With MS2, we obtain for SrPd2Zn3 in P6/mmm a formation enthalpy of -0.50 eV/atom.
Calculations on Sc3AlSi2 in Cmcm with r2SCAN meta-GGA yield a formation enthalpy of -0.73 eV/atom.
Calculations on TaMo4 in I4/mmm with r2SCAN meta-GGA yield a formation enthalpy of -0.12 eV/atom.
Calculations on SrMg(CO3)2 in R-3 with r²SCAN+rVV10 yield a formation enthalpy of -2.37 eV/atom.